Task: estimate the LDA result for WSi3C4 [Amm2] (-3% biaxial strain in the (001) plane).
Answer: density of electronic states g(E) within roughly 0.2 eV on either side of the Fermi level 0.247 states/eV per atom

Task: estimate the r2SCAN+SOC result for LaLiMgPd2 [#119].
Answer: density of electronic states g(E) within roughly 0.2 eV on either side of the Fermi level 0.460 states/eV per atom

Q: What does HSE06 give for AuInTiZn [#216]?
A: The density of electronic states g(E) within roughly 0.2 eV on either side of the Fermi level is 0.520 states/eV per atom and the average band velocity magnitude at E_F is 4.038 10⁵ m/s.

Q: What does MS2 give for AgTaZr [#129]?
A: The density of electronic states g(E) within roughly 0.2 eV on either side of the Fermi level is 0.870 states/eV per atom.

Q: What does HSE06 give for In2Ni2SbSn [#115]?
A: The density of electronic states g(E) within roughly 0.2 eV on either side of the Fermi level is 0.332 states/eV per atom.

Q: What does HSE06 give for ZnAl2SnBi4 [I-42m]?
A: The density of electronic states g(E) within roughly 0.2 eV on either side of the Fermi level is 0.011 states/eV per atom.

Q: What does HSE06 give for TaRuCoCu [F-43m]?
A: The density of electronic states g(E) within roughly 0.2 eV on either side of the Fermi level is 0.569 states/eV per atom and the average band velocity magnitude at E_F is 4.546 10⁵ m/s.

Task: estimate the HSE06 result for ordered Hf0.5Ti0.5N [#141] (at the lattice parameters of HfZrN2).
Answer: density of electronic states g(E) within roughly 0.2 eV on either side of the Fermi level 0.339 states/eV per atom

Task: estimate the PBEsol result for Y2Ni2Ga [Immm] (-0.75% biaxial strain in the (001) plane).
Answer: density of electronic states g(E) within roughly 0.2 eV on either side of the Fermi level 0.735 states/eV per atom, strain energy per atom 0.988 meV atom⁻¹ and average in-plane stress (σ_xx + σ_yy)/2 (tensile > 0) -1.174 GPa

Q: What does r2SCAN+rVV10 give for AlBCr2 [#194] (uniaxial strain ∥ [11-20]: -0.8%)?
A: The density of electronic states g(E) within roughly 0.2 eV on either side of the Fermi level is 0.802 states/eV per atom, the strain energy per atom is 0.628 meV atom⁻¹ and the uniaxial normal stress (compression negative) is -2.066 GPa.

Task: estimate the HSE06 result for Zr4Si2CN [P-3m1].
Answer: density of electronic states g(E) within roughly 0.2 eV on either side of the Fermi level 0.316 states/eV per atom

Q: What does r2SCAN+SOC give for Hf3O2S2Sc [#156]?
A: The density of electronic states g(E) within roughly 0.2 eV on either side of the Fermi level is 0.559 states/eV per atom.

Q: What does r2SCAN give for MoP2 [Cmc21] (-1.5% uniaxial strain along [100])?
A: The density of electronic states g(E) within roughly 0.2 eV on either side of the Fermi level is 0.150 states/eV per atom, the strain energy per atom is 2.926 meV atom⁻¹ and the uniaxial normal stress (compression negative) is -4.321 GPa.

Q: What does PBEsol give for Au4Sc3Ti [#123]?
A: The density of electronic states g(E) within roughly 0.2 eV on either side of the Fermi level is 0.891 states/eV per atom, the spin polarisation of the electronic states near the Fermi level is 8.28 %, the polycrystalline shear modulus in the Voigt-Reuss-Hill approximation is 39.40 GPa, the VRH Young's modulus is 106.9 GPa, the elastic stiffness c11 is 155.0 GPa and the elastic stiffness c12 is 105.6 GPa.

Q: What does SCAN give for AlSnTi6 [#123]?
A: The density of electronic states g(E) within roughly 0.2 eV on either side of the Fermi level is 1.070 states/eV per atom.

Q: What does r2SCAN give for Al5As3N2 [#44] (at the lattice parameters of Ga5N2As3)?
A: The density of electronic states g(E) within roughly 0.2 eV on either side of the Fermi level is 0.035 states/eV per atom.